First-principles data

Crystal; Case; Functional; Remark; E_B(Ga 2p) − ⟨E_B(Ga 2p, defect-free film)⟩ [eV]
amorphous-phase InGaZnO4; "Ga atom (neighbours O at 1.83, 1.85, 1.86 and 1.87 Å; nearest metal Zn at 2.88 Å; 3.97 Å from the defect) at interstitial H (charge +1; as a hydroxyl; nearest metals In at 2.6 Å, Ga at 2.7 Å, Zn at 2.7 Å, Zn at 2.8 Å and Ga at 3.0 Å)"; LAK ΔSCF on r2SCAN geometries; "not checked against measurements; a learned potential made the glass; without the cell's charged background, about 0.2 eV higher per unit of positive charge"; -0.15